Computed values

Mo2VO6(001) surface (space group P4_2/mnm, tetragonal), slab thickness = 8.3 Å
functional: AM05
remark: doubtful: the cell's symmetry or starting geometry may have kept it from a lower structure
density of states within about 0.2 eV of the Fermi energy: 0.507 states/eV per atom
electron spin polarization in an energy window around EF: 38.32 %
max. atomic spin moment ms: 1.275 μ_B

Au3Cu (space group Pmmm), (110) surface, 8.1 Å film
functional: MS-PBEl
density of states within about 0.2 eV of the Fermi energy: 0.363 states/eV per atom

LaFe2Si(11-20) surface (space group R-3m, rhombohedral), slab thickness = 6.1 Å
functional: optPBE-vdW
density of states within about 0.2 eV of the Fermi energy: 1.071 states/eV per atom
electron spin polarization in an energy window around EF: -7.64 %
max. atomic spin moment ms: 2.056 μ_B

Sc4Pt2AgZn (space group R-3m), (11-20) surface, 4.7 Å film
functional: AM05
density of states within about 0.2 eV of the Fermi energy: 0.888 states/eV per atom

AgSnBi (space group I4mm)
functional: GGA-PBEsol
density of states within about 0.2 eV of the Fermi energy: 0.422 states/eV per atom
VRH shear modulus G: 10.79 GPa
Young's modulus (Voigt–Reuss–Hill average): 30.62 GPa
elastic modulus C11: 82.85 GPa
elastic modulus C12: 57.76 GPa
elastic modulus C13: 55.38 GPa

MnCr2TeO8(010) surface (space group Cmmm, orthorhombic), slab thickness = 9.6 Å
functional: GGA-PBEsol
remark: not the ground state
density of states within about 0.2 eV of the Fermi energy: 0.356 states/eV per atom
electron spin polarization in an energy window around EF: 65.63 %
max. atomic spin moment ms: 2.413 μ_B

Ba3Mg2(101) surface (space group P4/mmm, tetragonal), slab thickness = 8.4 Å
functional: HSE
density of states within about 0.2 eV of the Fermi energy: 1.077 states/eV per atom

YScIrNi (space group F-43m, cubic)
functional: HSE
density of states within about 0.2 eV of the Fermi energy: 0.428 states/eV per atom
⟨vF⟩: 7.361 10⁵ m/s

TiTa6Nb2(11-20) surface (space group P-3m1, trigonal), slab thickness = 6.9 Å
functional: r²SCAN
density of states within about 0.2 eV of the Fermi energy: 1.323 states/eV per atom

RuAgCu2, (11-20) film, ~8 Å thick, outermost Ag replaced by Pt
functional: HSE
density of states within about 0.2 eV of the Fermi energy: 0.449 states/eV per atom

RuSnSe, (010) film, ~9 Å thick, indexed on the ordered crystal's axes, outermost Se replaced by Te
functional: HSE
density of states within about 0.2 eV of the Fermi energy: 0.403 states/eV per atom

SrAu2Sn2 (space group P21/m), (100) surface, 9.5 Å film
functional: MS1
remark: doubtful
density of states within about 0.2 eV of the Fermi energy: 0.510 states/eV per atom

GaSb(10-11) surface (space group R-3m, rhombohedral), slab thickness = 11.1 Å
functional: PBEsol+D3(BJ)
density of states within about 0.2 eV of the Fermi energy: 0.448 states/eV per atom

TiVO4, (110) film, ~14 Å thick ({112} of the parent tetragonal lattice)
functional: GGA-PBEsol
density of states within about 0.2 eV of the Fermi energy: 0.277 states/eV per atom
electron spin polarization in an energy window around EF: 75.01 %
max. atomic spin moment ms: 1.027 μ_B

Ta2AlC (space group R3m, rhombohedral)
functional: MS-B86bl
density of states within about 0.2 eV of the Fermi energy: 0.325 states/eV per atom
⟨vF⟩: 5.796 10⁵ m/s

Zr2Si (space group P-62m)
functional: rMS-RPBEl
density of states within about 0.2 eV of the Fermi energy: 0.697 states/eV per atom

La3Pd6Zn2Al(10-10) surface (space group P-3m1, trigonal), slab thickness = 9.8 Å
functional: HSE
density of states within about 0.2 eV of the Fermi energy: 0.480 states/eV per atom

DyCuAs2 (space group P4/nmm, tetragonal)
functional: PBEsol+SOC
remark: doubtful
density of states within about 0.2 eV of the Fermi energy: 1.740 states/eV per atom

MgScNi(001) surface (space group Cmcm, orthorhombic), slab thickness = 3.8 Å
functional: r2SCAN+rVV10
density of states within about 0.2 eV of the Fermi energy: 0.844 states/eV per atom

Ba3Sr2Ca (space group Cmmm), (100) surface, 6.6 Å film
functional: r²SCAN
remark: doubtful
density of states within about 0.2 eV of the Fermi energy: 1.262 states/eV per atom

Sc2AgGa (space group P4/mmm, tetragonal)
functional: SOGGA
density of states within about 0.2 eV of the Fermi energy: 0.721 states/eV per atom
⟨vF⟩: 3.266 10⁵ m/s

Ru2CoAl2 (space group I4/mmm)
functional: GGA-PBEsol
density of states within about 0.2 eV of the Fermi energy: 0.849 states/eV per atom
electron spin polarization in an energy window around EF: -24.57 %
VRH shear modulus G: 103.7 GPa
Young's modulus (Voigt–Reuss–Hill average): 265.3 GPa
elastic modulus C11: 277.3 GPa
elastic modulus C12: 183.7 GPa

ScTiSi(001) surface (space group P4/nmm, tetragonal), slab thickness = 7.2 Å
functional: r2SCAN+rVV10
density of states within about 0.2 eV of the Fermi energy: 0.705 states/eV per atom

Pt3Cu4Al (space group R3m), (11-20) surface, 6.8 Å film
functional: r2SCAN+D3(BJ)
density of states within about 0.2 eV of the Fermi energy: 0.623 states/eV per atom

V2WSi2 (space group P4/mbm, tetragonal)
functional: DFT-LDA
density of states within about 0.2 eV of the Fermi energy: 0.832 states/eV per atom

CeTeCl(001) surface (space group P4/nmm, tetragonal), slab thickness = 8.1 Å
functional: GGA-PBEsol
density of states within about 0.2 eV of the Fermi energy: 2.599 states/eV per atom
electron spin polarization in an energy window around EF: 99.76 %
max. atomic spin moment ms: 0.989 μ_B

GdAuSn(10-10) surface (space group P6_3mc, hexagonal), slab thickness = 12.1 Å
functional: r²SCAN
density of states within about 0.2 eV of the Fermi energy: 0.467 states/eV per atom
electron spin polarization in an energy window around EF: 8.51 %
max. atomic spin moment ms: 7.222 μ_B

TaAu5(10-10) surface (space group P-62m, hexagonal), slab thickness = 4.3 Å
functional: HSE
density of states within about 0.2 eV of the Fermi energy: 0.642 states/eV per atom

Ru4Ni3 (space group C2/m, monoclinic)
functional: HSE
density of states within about 0.2 eV of the Fermi energy: 0.674 states/eV per atom

MgB(11-20) surface (space group R-3m, rhombohedral), slab thickness = 9.4 Å
functional: HSE
remark: doubtful
density of states within about 0.2 eV of the Fermi energy: 0.285 states/eV per atom

Ti2TaRu3(010) surface (space group Cmmm, orthorhombic), slab thickness = 13.0 Å
functional: GAM
density of states within about 0.2 eV of the Fermi energy: 0.629 states/eV per atom

Y2ScZn(110) surface (space group P4mm, tetragonal), slab thickness = 12.1 Å
functional: HISS
density of states within about 0.2 eV of the Fermi energy: 0.909 states/eV per atom